reaction 3 Pt(CH2CHCH2)2(g) + SiH2Cl2(g) → Pt3Si(s) + 3 CH3CHCH2(g) + 3/2 C2H4(g) + 3 C2H2(g) + 2 HCl(g) | ωB97M(2) with measured sublimation enthalpies and rev-vdW-DF2's formation energy of the solid (remark: the same calculation in ωB97M-V missed its lab check) | reaction enthalpy ΔH at T = 298 K: 1.46 eV
reaction Ru(CH2CHCHCH2)(CO)3(g) + 3 CH3OH(g) → Ru(s) + CH2CHCHCH2(g) + 6 HCHO(g) | CCSD(T) with measured sublimation enthalpies | reaction enthalpy ΔH at T = 298 K: 4.72 eV
reaction MoO2I2(g) + 2 NH3(g) → Mo(s) + N2(g) + 2 H2O(g) + 2 HI(g) | ωB97M-V with measured sublimation enthalpies (remark: this method missed its lab check) | reaction enthalpy ΔH at T = 298 K: -0.07 eV
the reaction Ti(N(CH3)2)3Cp(g) + 3/2 [AlI3]2(g) + 11/2 H2(g) → Al3Ti(s) + 3 CH3NCH2(g) + 5/2 C2H4(g) + 9 HI(g) | CCSD(T) with measured sublimation enthalpies and rev-vdW-DF2's formation energy of the solid | reaction enthalpy ΔH at T = 298 K: 13.99 eV
TiSi₂(s) formation via Ti(C₆H₆)₂(g) + 2 SiH₃N(CH₃)₂(g) → TiSi₂(s) + 2 C₆H₆(g) + 2 CH₃NCH₂(g) + 4 H₂(g) | ωB97M(2) with measured sublimation enthalpies and rev-vdW-DF2's formation energy of the solid (remark: the same calculation in ωB97M-V missed its lab check) | reaction enthalpy ΔH at T = 298 K: 0.75 eV
reaction Rh(acac)3(g) + 24 N2O(g) → Rh(s) + 15 CO2(g) + 21/2 H2(g) + 24 N2(g), acac: acetylacetonate | ωB97M(2) with measured sublimation enthalpies (remark: the same calculation in ωB97M-V missed its lab check) | reaction enthalpy ΔH at T = 298 K: -70.09 eV
the reaction WF6(g) + 3 H2(g) → W(s) + 6 HF(g) | ωB97M(2) with measured sublimation enthalpies (remark: the same calculation in ωB97M-V missed its lab check) | reaction enthalpy ΔH at T = 298 K: 2.20 eV
reaction 3 Rh(acac)3(g) + 8 SiH3Cl(g) → Rh3Si4(s) + 9 CH3CCH(g) + 4 SiCl2(g) + 63/8 CH2CO(g) + 9/4 CO2(g) + 12 H2(g) + 45/8 H2O(g), acac: acetylacetonate | ωB97M-V with measured sublimation enthalpies and rev-vdW-DF2's formation energy of the solid (remark: this method missed its lab check) | reaction enthalpy ΔH at T = 298 K: 23.35 eV
reaction 1/2 [NiCl2]2(g) + 6 SiH3Cl(g) → NiSi2(s) + 4 SiCl2(g) + 9 H2(g) | ωB97M(2) with measured sublimation enthalpies and rev-vdW-DF2's formation energy of the solid (remark: the same calculation in ωB97M-V missed its lab check) | reaction enthalpy ΔH at T = 298 K: 2.54 eV
reaction Co(tmeda)Cl2(g) + 3 SiH4(g) → CoSi2(s) + tmeda(g) + SiCl2(g) + 6 H2(g), tmeda: tetramethylethylenediamine | ωB97M-V with measured sublimation enthalpies and rev-vdW-DF2's formation energy of the solid (remark: this method missed its lab check) | reaction enthalpy ΔH at T = 298 K: -0.53 eV
the reaction Ir(cod)Cp(g) + 13/2 N2H4(g) → Ir(s) + 13 HCN(g) + 15 H2(g), cod: 1,5-cyclooctadiene | ωB97M(2) with measured sublimation enthalpies (remark: the same calculation in ωB97M-V missed its lab check) | reaction enthalpy ΔH at T = 298 K: 10.42 eV
reaction 3 [Al(N(CH3)2)3]2(g) + 4 Ti(CH3)Cl3(g) → TiAl2(s) + 4 Al(N(CH3)2)2(CH3)(g) + 3 TiCl4(g) + 10 CH3NCH2(g) + 5 H2(g) | ωB97M-V with measured sublimation enthalpies and rev-vdW-DF2's formation energy of the solid (remark: this method missed its lab check) | reaction enthalpy ΔH at T = 298 K: 18.63 eV
the reaction MoF6(g) + 7/2 SiH3Cl(g) → MoSi2(s) + 3/2 SiF4(g) + 7/2 H2(g) + 7/2 HCl(g) | ωB97M-V with measured sublimation enthalpies and rev-vdW-DF2's formation energy of the solid (remark: this method missed its lab check) | reaction enthalpy ΔH at T = 298 K: -7.72 eV
reaction 3 Ir(C2H4)2Cp(g) + 5 SiH3N(CH3)2(g) → Ir3Si5(s) + 3 CpH(g) + 17/2 C2H4(g) + 5 HCN(g) + 27/2 H2(g) | ωB97M-V with measured sublimation enthalpies and rev-vdW-DF2's formation energy of the solid (remark: this method missed its lab check) | reaction enthalpy ΔH at T = 298 K: 6.40 eV
reaction Ni(iPr-dad)2(g) + 3 Al(CH3)3(g) → NiAl3(s) + 6 CH3CCH(g) + 3/2 C2H2(g) + 4 HCN(g) + 14 H2(g), iPr-dad: 1,4-diisopropyl-1,4-diazabutadiene | ωB97M-V with measured sublimation enthalpies and rev-vdW-DF2's formation energy of the solid (remark: this method missed its lab check) | reaction enthalpy ΔH at T = 298 K: 21.87 eV
reaction Co(tmeda)Cl2(g) + SiCl4(g) + 3 H2(g) → CoSi(s) + tmeda(g) + 6 HCl(g), tmeda: tetramethylethylenediamine | ωB97M-V with measured sublimation enthalpies and rev-vdW-DF2's formation energy of the solid (remark: this method missed its lab check) | reaction enthalpy ΔH at T = 298 K: 3.17 eV
reaction Ir(EtCp)(cod)(g) + Al(CH3CH(CH2)CH3)3(g) → IrAl(s) + cyclo[C(CCH2)CHCHCHCH](g) + 1/2 CH2CHCCH(g) + 6 CH3CCH(g) + 8 H2(g), cod: 1,5-cyclooctadiene | ωB97M-V with measured sublimation enthalpies and rev-vdW-DF2's formation energy of the solid (remark: this method missed its lab check) | reaction enthalpy ΔH at T = 298 K: 16.48 eV
the reaction Ti(CH3)Cl3(g) + 5 Al(CH3)2Cl(g) + 7/2 H2(g) → TiAl(s) + 4 Al(CH3)Cl2(g) + 7 CH4(g) | ωB97M-V with measured sublimation enthalpies and rev-vdW-DF2's formation energy of the solid (remark: this method missed its lab check) | reaction enthalpy ΔH at T = 298 K: -5.02 eV
Ni(PF₃)₄(g) + SiH₂Cl₂(g) → NiSi(s) + 4 PF₃(g) + 2 HCl(g) | CCSD(T) with measured sublimation enthalpies and rev-vdW-DF2's formation energy of the solid | reaction enthalpy ΔH at T = 298 K: 2.14 eV
the reaction Nb(CH3O)5(g) + Si2H6(g) → NbSi2(s) + 5 CO(g) + 21/2 H2(g) | ωB97M-V with measured sublimation enthalpies and rev-vdW-DF2's formation energy of the solid (remark: this method missed its lab check) | reaction enthalpy ΔH at T = 298 K: 5.51 eV
reaction 5 MoO2Br2(g) + 18 SiHCl3(g) + 18 H2(g) → Mo5Si3(s) + 5 SiBr2(g) + 10 SiO(g) + 54 HCl(g) | CCSD(T) with measured sublimation enthalpies and rev-vdW-DF2's formation energy of the solid | reaction enthalpy ΔH at T = 298 K: 49.19 eV
the reaction Ru(CO)5(g) + 6 AlH3(N(CH3)3)(g) → RuAl6(s) + 6 N(CH3)3(g) + 5 CO(g) + 9 H2(g) | CCSD(T) with measured sublimation enthalpies and rev-vdW-DF2's formation energy of the solid | reaction enthalpy ΔH at T = 298 K: 0.31 eV
the reaction CoH(PF3)4(g) + AlH3(N(CH3)3)(g) → CoAl(s) + N(CH3)3(g) + 4 PF3(g) + 2 H2(g) | ωB97M(2) with measured sublimation enthalpies and rev-vdW-DF2's formation energy of the solid (remark: the same calculation in ωB97M-V missed its lab check) | reaction enthalpy ΔH at T = 298 K: 3.04 eV
the reaction 2 Ni(PF3)4(g) + 1/2 Si2Cl6(g) + 3/2 H2(g) → Ni2Si(s) + 8 PF3(g) + 3 HCl(g) | CCSD(T) with measured sublimation enthalpies and rev-vdW-DF2's formation energy of the solid | reaction enthalpy ΔH at T = 298 K: 4.12 eV